I4/mcm Mo5Si3(110) on Fm-3m Cu(111), fit 2 by r²SCAN+rVV10 -> separation work 3.60 J m-2, shortest interatomic distance across the interface 2.35 Å, CPD -0.362 eV
P4/mmm TiAlN2(001) [rock salt (100)] on Fddd Sc2Se3(111) by r²SCAN+rVV10 (remark: this method failed a lab check: work of separation) -> separation work 0.838 J m-2